| Compound | Space group | Case | Functional | Result |
|---|---|---|---|---|
| Ca2Ge (dicalcium germanide) | Pnma | Ge interstitial | DD-RSH-CAM | (0/+1) defect level above the top of the valence band 0.26 eV; (0/+1) defect level below the bottom of the conduction band 0.42 eV; (−1/0) defect level above the top of the valence band 0.36 eV; (−1/0) defect level below the bottom of the conduction band 0.33 eV; (−2/−1) defect level above the top of the valence band 0.56 eV; (−2/−1) defect level below the bottom of the conduction band 0.13 eV |
| AuMg2Ca8 | C2/m | 197Au Mössbauer spectrum | DFT-r2SCAN | ΔEQ(Au) -2.66 mm/s; main component Vzz of the EFG tensor at Au -24.0 ×10²¹ V/m²; asymmetry parameter of the electric field gradient at Au 0.51 |
| SnNiSbO6 | C2/c | - | r2SCAN+U shifted to the HSE06 gap | absorption coefficient at 589 nm from direct transitions 42 per μm |
| PtSi3P2 | P1 | - | DFT-r2SCAN | root mean square displacement (RMSD) of P along the crystallographic a axis at 298 K 0.066 Å; r.m.s. amplitude of vibration of phosphorus parallel to the b axis at 298 K 0.063 Å; 298 K rms displacement ⟨u_c²⟩^(1/2) of phosphorus atoms 0.066 Å |